With PBE, we obtain for a nanosheet of molybdenum(VI) oxide (MoO3) (uniaxially strained in-plane by +0.5%, normal to a shortest lattice vector) a strain energy of 0.052 meV atom⁻¹ and a σ2D (uniaxial, tensile positive) of 0.396 N/m.